- Cs₂TiGe₃O₉ (space group R32, no. 155): an optimally tuned hybrid (PBE-based, with a spin-orbit correction) calculated difference between the minimum direct gap and the fundamental gap with the optimally tuned hybrid functional 0.00 eV
- Pd₂GaSi (space group Fm3̄m, no. 225): PBEsol total magnetic moment per atom 0.00 μB per atom
- NaLi2Sn2 (space group I4/mmm): r2SCAN V/N 21.4 Å³/atom
- K2BaBiH (space group P4/mmm): HSE06 calculated band-gap energy 1.00 eV
- K2CuNbS4 (space group C2): HSE06 calculated minimum vertical gap between the valence and conduction bands 3.00 eV
- MoCrC₂ (space group P6̄m2, no. 187): PBEsol thermal pressure coefficient at 300 K (PBEsol) 4.47 MPa/K
- Cs₃Sb₂I₆Cl₃ (space group P3m1, no. 156): r²SCAN+rVV10 V/N 42.3 Å³/atom
- Li₅Ru₂Al₄ (space group R3̄m, no. 166): r2SCAN total magnetic moment per atom 0.00 μB per atom
- NaZn₄P₃ (space group P4/mmm, no. 123): r²SCAN+rVV10 V/N 18.7 Å³/atom
- NaMgBN₂ (space group P4/nmm, no. 129): HSE06 calculated band-gap energy 2.79 eV
- Na₃H₂(OH) (space group Cm, no. 8): r2SCAN calculated band-gap energy 4.18 eV
- La₂Yb₂Sb₃ (space group I2₁3, no. 199): a learned potential, quasi-harmonic to first order, on a structure that the potential relaxed and DFT didn't MLIP-predicted c-axis CTE at 300 K 13.8 ppm/°C